orthorhombic In2IrLa(010) surface (Cmcm), 5.1 Å film | hybrid DFT (HSE06) | E_vac − EF: 2.93 eV
cubic CoH6Rb3(110) surface (Fm-3m), 8.9 Å film | hybrid DFT (HSE06) | valence band maximum below the vacuum level: 4.31 eV
orthorhombic MoSiTa(010) surface (Ima2), 6.0 Å film | DFT-PBEsol | E_vac − EF: 4.14 eV
tetragonal Sn2TiV5 (P-4m2), Ge at the Sn position, 1 in 8 | hybrid DFT (HSE06) | mean density of states in a window of roughly ±0.4 eV centred on EF: 0.794 states/eV per atom